Calculated properties

When Cs<sub>2</sub>KHfOF<sub>5</sub> (I4mm, No. 107) is calculated with DFT (PBEsol), the bulk modulus is 35 GPa.

When CaMgSn2O6 (Pmn21) is calculated with rigid-ion Morse (force field), the bulk modulus is 161 GPa.

We ran MACE-MPA-0 (machine-learned potential) on V<sub>8</sub>Mo (I4/mmm, No. 139) and found that its bulk modulus is 190 GPa.

We ran DFT (r2SCAN) on Ca<sub>2</sub>CoAu<sub>3</sub> (C2/m, No. 12) and found that its bulk modulus is 84 GPa.

When MoGe2 (P6222) is calculated with DFT (PBEsol), the bulk modulus is 179 GPa.

We ran WC on trigonal Li<sub>2</sub>ZrF<sub>6</sub> and found that its bulk modulus is 60 GPa.

When LaY<sub>3</sub>As<sub>4</sub> (Cmmm, No. 65) is calculated with PET-OMat-S (machine-learned potential), the bulk modulus is 70 GPa.

When CuNb2Sb3 (P-4m2) is calculated with SOGGA, the bulk modulus is 141 GPa.